[Zr(C₇H₃NO₄)(OH)₂(H₂O)₂] in aqueous solution, pentagonal bipyramidal, singlet, ligand bound by 2 carboxyl O and 1 ring N; ligand, in any protonation state: dipicolinate | ωB97M-V/SMD//B3LYP-D4 with no outer waters | lowest Wiberg bond order from Zr to the ligand's carboxyl O 0.43 | highest Wiberg bond order from Zr to the ligand's carboxyl O 0.46 | Wiberg bond order from Zr to the ligand's ring N 0.36 | lowest Wiberg bond order from Zr to hydroxide 0.80 | highest Wiberg bond order from Zr to hydroxide 0.93 | lowest Wiberg bond order from Zr to water 0.28